PET-OMat-S (machine-learned potential) predicts that rhombohedral Ca4Au3Bi (R-3m) has a compression modulus of 42 GPa.
DFT-PBEsol gives K4ZnCdPbSn (Cm) a compression modulus of 15 GPa.
PET-MAD-S 1.6 (machine-learned potential) predicts that monoclinic AgCuAlGaSe4 (Pm) has a compression modulus of 61 GPa.
PET-MAD-S 1.6 (machine-learned potential) gives hexagonal Pt2AuCu (P6_3/mmc) a compression modulus of 196 GPa.
DFT-PBEsol predicts that monoclinic Y6SbP2S3 (C2/m) has a compression modulus of 88 GPa.
DFT-PBEsol predicts that monoclinic La2C2O (C2/c) has a compression modulus of 76 GPa.
MACE-MPA-0 (machine-learned potential) predicts that cubic HfRhCoGa (F-43m) has a compression modulus of 198 GPa.
PET-MAD-S 1.6+D3(BJ) (machine-learned potential) predicts that trigonal In3SeF7 (P3m1) has a compression modulus of 20 GPa.
DFT-PBEsol predicts that hexagonal Zr3Ti3GaSb2 (P-62m) has a compression modulus of 127 GPa.
PET-OMat-S (machine-learned potential) gives Ta3Mo4 (R-3m) a compression modulus of 229 GPa.
PET-MAD-S 1.6 (machine-learned potential) gives tetragonal Ba2SrIn (P4/mmm) a compression modulus of 13 GPa.
MACE-MPA-0 (machine-learned potential) gives orthorhombic FeNi5Pt8In2 (Fmmm) a compression modulus of 189 GPa.
rVV10 predicts that Cu2SnCl6 (R3) has a compression modulus of 21 GPa.
PET-MAD-S 1.6 (machine-learned potential) predicts that monoclinic Ba2H2Br3Cl (Pm) has a compression modulus of 27 GPa.
PET-MAD-S 1.6 (machine-learned potential) gives hexagonal Pd3Ga (P6_3/mmc) a compression modulus of 152 GPa.
MACE-MPA-0 (machine-learned potential) gives monoclinic Ti3NiAg2Al15 (Cm) a compression modulus of 92 GPa.
DFT-PBEsol predicts that HfSn2SiO8 (Immm) has a compression modulus of 207 GPa.
MACE-MPA-0 (machine-learned potential) gives HfZrTi4N6 (Cm) a compression modulus of 244 GPa.
MACE-MPA-0 (machine-learned potential) predicts that hexagonal Sc3ZnAl3Si2 (P-62m) has a compression modulus of 96 GPa.
DFT-PBEsol gives AgSbS (Pnma) a compression modulus of 51 GPa.
MACE-MPA-0 (machine-learned potential) predicts that tetragonal Zr3Ti5Co2Ag6 (I4mm) has a compression modulus of 109 GPa.
PET-OMat-S (machine-learned potential) gives monoclinic MgSnFeF6 (C2) a compression modulus of 57 GPa.
PET-MAD-S 1.6 (machine-learned potential) predicts that monoclinic CdC2N2S2 (C2/c) has a compression modulus of 13 GPa.
DFT-PBEsol predicts that tetragonal Zr6PtPd (I4/mmm) has a compression modulus of 125 GPa.